First-principles data

[CHGNet 0.3.0 (machine-learned potential)] ZrB12 in Fm-3m, +1.2% biaxial strain in the (111) plane: energy difference ΔE with respect to the unstrained lattice = 2.417 meV/atom, mean in-plane normal stress in the tension-positive convention = 3.618 GPa
[PET-OMat-S (machine-learned potential)] rhombohedral Ag5NiSn2 in R3m, rhombohedral: VRH shear modulus G = 10.16 GPa, aggregate Young's modulus Y (VRH) = 29.24 GPa, elastic stiffness c11 = 111.7 GPa, elastic stiffness c12 = 75.69 GPa, elastic stiffness c13 = 53.89 GPa, elastic stiffness c33 = 134.4 GPa
[r2SCAN] orthorhombic Ba2Sc2O5 in Pbam, orthorhombic: calculated smallest direct gap = 3.265 eV
[revTPSS] monoclinic BaP3 in P21/c, monoclinic: strong-absorption onset (α = 10 μm⁻¹) = 1.913 eV, R at 589 nm = 39.07 %, real part of the complex refractive index at 589 nm = 4.130, imaginary refractive index (589 nm) = 0.892, real part of the complex refractive index at 193 nm = 1.900, imaginary refractive index (193 nm) = 2.199
[r2SCAN] rhombohedral Cu6Ge in R-3m, rhombohedral: DOS within ~0.2 eV of EF = 0.272 states/eV per atom
[r²SCAN+D3(BJ)] orthorhombic SnSSe in Ima2, orthorhombic, Ima2 ordered phase, 57% dissimilar pairs: volume per atom = 31.2 Å^3/atom
[PBEsol] hexagonal Nb4GaC2P in P-6m2, hexagonal, 3 GPa: R at 589 nm = 50.47 %, real part of the complex refractive index at 589 nm = 3.905, imaginary refractive index (589 nm) = 2.734, real part of the complex refractive index at 193 nm = 2.240, imaginary refractive index (193 nm) = 2.494
[optB88-vdW] CS2 in Cmce: calculated smallest direct gap = 2.825 eV
[r2SCAN] trigonal Mn5HgS4Se2 in P3m1, trigonal, using the Cd5HgS4Se2 cell parameters: maximum local spin moment = 4.536 μB
[EAM (force field)] rhombohedral CoCu4Al2 in R-3m, rhombohedral (remark: doubtful: it relaxed to a cell whose proportions differ from the given one's by over 8%): VRH shear modulus G = 26.69 GPa, aggregate Young's modulus Y (VRH) = 72.79 GPa, elastic stiffness c11 = 126.1 GPa, elastic stiffness c12 = 65.92 GPa, elastic stiffness c13 = 60.81 GPa, elastic stiffness c33 = 182.5 GPa
[r²SCAN+D3(BJ)] triclinic C5H13N3O3 in P-1, triclinic, (001) plane strained biaxially by +2%, remaining dimensions unchanged: energy difference ΔE with respect to the unstrained lattice = 1.030 meV/atom, mean in-plane normal stress in the tension-positive convention = 0.921 GPa
[r2SCAN] tetragonal ZrWCoSi2 in I-4m2, tetragonal, biaxially strained by +1.5% in the (001) plane: calculated E_gap = 0.00 eV